Simulation summary

## Ag6 cluster on H-terminated Si(111) (one H per top Si atom), lowest-energy structure found, unreacted with the surface
rev-vdW-DF2 results
remark: the same calculation in r2SCAN+rVV10 missed its lab check; a larger cell may hold a lower, longer shape; rests on an intact structure that is metastable against reacting with the surface
energy per atom to break the cluster up completely into isolated adatoms on the surface: 1.16 eV
detachment energy of one atom to an isolated adatom: 1.88 eV
E_form per atom (vs. bulk metal): 1.14 eV
average energy per atom needed to remove all atoms of the cluster from the surface to vacuum as free atoms: 1.63 eV
fragmentation energy into adsorbed clusters of 4 and 2 atoms: 1.71 eV
fragmentation energy into adsorbed clusters of 3 and 3 atoms: 2.26 eV